Within HSE06 + spin-orbit coupling, Si0.96875Sn0.03125/Si0.75Ge0.25 on Si0.25Ge0.75(001) is found to have a conduction-band edge of Si$_{0.75}$Ge$_{0.25}$ above that of Si$_{0.96875}$Sn$_{0.03125}$ of 0.127 eV, a valence-band edge of Si$_{0.96875}$Sn$_{0.03125}$ above that of Si$_{0.75}$Ge$_{0.25}$ of -0.082 eV, a theoretical E$_{g}$(Si$_{0.96875}$Sn$_{0.03125}$) of 0.659 eV and a theoretical E$_{g}$(Si$_{0.75}$Ge$_{0.25}$) of 0.704 eV.

Within r2SCAN, Sr on an InAlAs$_{2}$(110) substrate is found to have an interfacial energy of -2.62 J m⁻².

ScIn$_{3}$ on an AlGaSb$_{2}$(110) substrate was studied in r2SCAN, where its interfacial energy equals 0.23 J m⁻².

Within r2SCAN+rVV10 with HSE06 band edges, SmRh(111)/TlInTe$_{2}$(100) (remark: this method failed a lab check: a barrier's change between two metals on one substrate; 4f levels left out) is found to have an n-type Schottky barrier of 0.40 eV and a p-type Schottky barrier of 0.51 eV.